We ran r2SCAN+SOC on monoclinic Au3 Cu3 Zn5 (space group Cm) (remark: doubtful: it includes the strain energy of another functional's geometry) and found that its ΔEf is -0.17 eV/atom.

When hexagonal Fe3 Ru1 Ta2 (space group P6_3/mmc) is calculated with LDA (remark: doubtful: it includes the strain energy of another functional's geometry), the ΔEf is -0.18 eV/atom.

We ran revTPSS on monoclinic Al2 Bi1 O6 Y1 (space group Cm) (remark: doubtful: it includes the strain energy of another functional's geometry) and found that its ΔEf is -2.66 eV/atom.

We ran optB88-vdW on tetragonal Ba2 Ge2 O1 Y2 (space group I4/mmm) (remark: doubtful: it includes the strain energy of another functional's geometry) and found that its ΔEf is -1.61 eV/atom.

When tetragonal Co1 Sn2 (space group I4/mcm) is calculated with vdW-DF-C09 (remark: doubtful: it includes the strain energy of another functional's geometry), the ΔEf is -0.07 eV/atom.

We ran SevenNet-l3i5 (machine-learned potential) on orthorhombic Au1 Ni1 Sn2 (space group Pmmn) and found that its ΔEf is -0.20 eV/atom.

We ran HSE06 on trigonal Ga1 Ge1 O3 (space group P-31m) (remark: doubtful: it includes the strain energy of another functional's geometry) and found that its ΔEf is -1.75 eV/atom.

When monoclinic Au1 Fe1 La3 (space group C2/m) is calculated with HSE06 (remark: doubtful: it includes the strain energy of another functional's geometry), the ΔEf is -0.22 eV/atom.

When triclinic Co1 Ni1 Se8 V4 (space group P-1) is calculated with r2SCAN, the ΔEf is -0.67 eV/atom.

We ran PBEsol on hexagonal Au3 Co2 Hf3 (space group P-62m) and found that its ΔEf is -0.54 eV/atom.

When tetragonal Ca1 Ge2 Rh2 (space group P4/nmm) is calculated with SOGGA (remark: doubtful: it includes the strain energy of another functional's geometry), the ΔEf is -0.75 eV/atom.

We ran PBEsol on cubic Co8 Ga4 Nb3 Ta1 (space group Pm-3m) and found that its ΔEf is -0.37 eV/atom.